Computed values

At the ωB97M-V//r2SCAN+rVV10 level, the reaction Hf(acnac)2* + 2 Cl* → Hf vacancy + HfCl2(acnac)2(g) (acnac = 4-iminopent-2-en-2-olate) at a top Hf atom (originally bonded to 4 O and 3 Cl) on chlorinated monoclinic HfO2(-111) surface at a Cl coverage of 9.2 nm⁻² (1.31 nm² slab cell) (remark: not checked against measurements; includes the strain of a crowded layer; may include a rearrangement of the surface) shows a desorption energy of the volatile etch product of 2.72 eV.
According to r2SCAN+rVV10, the reaction Hf(HCOO)2* + 2 F* → Hf vacancy + HfF2(HCOO)2(g) at a top Hf atom (originally bonded to 6 F; already out on the surface, 6.3 Å from its lattice site) on fluorine-terminated m-HfO2(-111) with a F surface density of 18.3 nm⁻² (rebuilt surface, 1.31 nm² simulation cell) (remark: not checked against measurements; includes a rearrangement of the surface; the surface has many rebuilt forms, and lower ones may exist; the surface is metastable, as it has a lower form) has a desorption energy of the volatile etch product of 3.76 eV.
At the ωB97M-V//r2SCAN+rVV10 level, the reaction Sc(NH2)3* → Sc vacancy + Sc(NH2)3(g) at a top Sc atom (originally bonded to 5 F) on five-coordinate site of ScF3(100) (1.62 nm² slab cell) (remark: not checked against measurements; a state may be metastable; includes a rearrangement of the surface; the vacancy's form may be peculiar to r2SCAN+rVV10) shows a desorption energy of the volatile etch product of 5.86 eV.
At the rev-vdW-DF2//r2SCAN+rVV10 level, the reaction La(acnac)3* → La vacancy + La(acnac)3(g) (acnac = 4-iminopent-2-en-2-olate) at a top La atom (originally bonded to 9 F) on LaF3(0001) (1.33 nm² cell) (remark: not checked against measurements; a state may be metastable; crowded by its periodic images) shows a desorption energy of the volatile etch product of 3.71 eV.
According to ωB97M-V//r2SCAN+rVV10, the reaction Zn* + 2 F* → Zn vacancy + ZnF2(g) at a top Zn atom (originally bonded to 5 F) on (101) facet of ZnF2 (1.32 nm² slab cell) (remark: not checked against measurements) has a desorption energy of the volatile etch product of 3.61 eV.
According to ωB97M-V//r2SCAN+rVV10, the reaction Al(THF)* + 3 F* → Al vacancy + AlF3(THF)(g) at a top Al atom (originally bonded to 3 F and 3 O) on (0001) surface of fluorinated α-Al2O3, 10.2 F atoms/nm² (rebuilt surface, 1.37 nm² simulation cell) (remark: not checked against measurements; the surface has many rebuilt forms, and lower ones may exist) has a desorption energy of the volatile etch product of 5.24 eV.
At the ωB97M-V//r2SCAN+rVV10 level, the reaction Mn(Me2amd)* + Cl* → Mn vacancy + MnCl(Me2amd)(g) (Me2amd = N,N'-dimethylacetamidinate) at a top Mn atom (originally bonded to 5 Cl) on (10-14) facet of MnCl2 (1.58 nm² slab cell) (remark: not checked against measurements) shows a desorption energy of the volatile etch product of 3.02 eV.
At the HSE06-D3(BJ)//r2SCAN+rVV10 level, the reaction La(HCOO)* + 2 Cl* → La vacancy + LaCl2(HCOO)(g) at a top La atom (originally bonded to 8 Cl) on (10-10) facet of LaCl3 (1.96 nm² slab cell) (remark: not checked against measurements) shows a desorption energy of the volatile etch product of 5.18 eV.
According to HSE06-D3(BJ)//r2SCAN+rVV10, the reaction Hf(dmae)2* + 2 F* → Hf vacancy + HfF2(dmae)2(g) (dmae = 2-dimethylaminoethoxide) at a top Hf atom (originally bonded to 6 F) on (100) facet of HfF4 (1.52 nm² slab cell) (remark: not checked against measurements; a state may be metastable) has a desorption energy of the volatile etch product of 3.93 eV.
According to ωB97M-V//r2SCAN+rVV10, the reaction Cu(acnac)* → Cu vacancy + Cu(acnac)(g) (acnac = 4-iminopent-2-en-2-olate) at a top Cu atom (originally bonded to 3 Cl) on (110) facet of CuCl (1.60 nm² slab cell) (remark: not checked against measurements; the whole slab distorted, so it may not be the real surface) has a desorption energy of the volatile etch product of 2.33 eV.
At the rev-vdW-DF2//r2SCAN+rVV10 level, the reaction Pd(CH3CN)2* + 2 Cl* → Pd vacancy + PdCl2(CH3CN)2(g) at a top Pd atom (originally bonded to 4 Cl) on α-PdCl2(110) (1.55 nm² cell) (remark: not checked against measurements; a state may be metastable) shows a desorption energy of the volatile etch product of 2.63 eV.
At the r2SCAN+rVV10 level, the reaction GaCl3(CH3CN)* + 3 H* (on O) → Ga vacancy holding 3 H + GaCl3(CH3CN)(g) at a top Ga atom (originally bonded to 3 O) on unmodified β-Ga2O3(010) surface (1.37 nm² slab cell) (remark: not checked against measurements; a state may be metastable; the surface is metastable, as it has a lower form) shows a desorption energy of the volatile etch product of 3.08 eV.